crystal  space group  case  method  result  experiment
AgSn  P4/nmm  -  GGA-PBEsol  c-axis resistivity–mean free path product 12.15 10⁻¹⁶ Ω m²  -
HfTiGe4  Amm2  +1.2% biaxial strain in the (001) plane  r²SCAN  DOS near EF (about ±0.2 eV) 0.306 states/eV per atom; strain energy 3.806 meV atom⁻¹; half-trace of the in-plane stress tensor (compression negative) 2.848 GPa  -
Zn2Sn2AsSb3  C2  -  r²SCAN  a-axis length 13.88 Å; length of lattice vector b 6.206 Å; length of lattice vector c 6.198 Å; volumetric mass density 5.613 g/cm^3; mean nearest-neighbor separation 2.584 Å; conventional unit-cell parameter β 116.4 deg  -
FrKI2  R-3m  -  GGA-PBEsol  incompressibility 11 GPa  -
PtCoO2  R-3m  at 5 GPa  GGA-PBEsol  DOS near EF (about ±0.2 eV) 0.160 states/eV per atom; average electron speed at the Fermi level 6.469 10⁵ m/s  -
MgPdCuGa  F-43m  -  MACE-MPA-0 (machine-learned potential)  frequency of the lowest Γ-point optical mode (negative values denote imaginary frequencies) 96.30 cm^-1  -
Co4Pt  Immm  -  PET-OMat-S (machine-learned potential)  volume 12.0 Å³ per atom  -
scheelite CaWO4  -  +3% uniaxial strain along [001]  HSE  calculated Eg^dir 5.844 eV; strain energy 3.465 meV atom⁻¹; uniaxial stress (tension positive) 2.730 GPa  -
Ga4AlAs3Sb2  R3m  -  r²SCAN+SOC  volume 25.2 Å³ per atom  -
FeB-type HfSi  Pnma  -  AM05  formation energy per atom -0.93 eV/atom  formation enthalpy -142 kJ/mol (298 K)
GaAl2N3  P-3m1  +2% uniaxial strain along [11-20], other dimensions held  MACE-MPA-0 (machine-learned potential)  strain energy 5.022 meV atom⁻¹; uniaxial stress (tension positive) 8.936 GPa  -
CaHfGa  P4/nmm  -  GGA-PBEsol  intrinsic resistivity at 300 K 50.5 μΩ·cm  -
BeCu2SiS4  I-42m  -  PET-OMAD-S (machine-learned potential)  incompressibility 93 GPa  -
TiPt2In  P4/mmm  on the lattice of ScPt2In  SOGGA  calculated band gap 0.00 eV  -
BaCu2S2  P-3m1  -  rSCAN  calculated band gap 1.25 eV  BaCu2S2 (phase not stated): band gap 2.3 eV
Na2LaScTe4  P2/m  -  GGA-PBEsol  formation energy per atom -1.25 eV/atom  -